Simulation summary

## V₄Re₂Si₄O₂₅ in P1̄
r²SCAN+rVV10 results
exfoliation energy per unit area: 19.8 meV/Å^2

## Ag₄PbBi₂CdCr₁₆O₅₆ in I4
r²SCAN results
magnetic moment: 0.00 μB per atom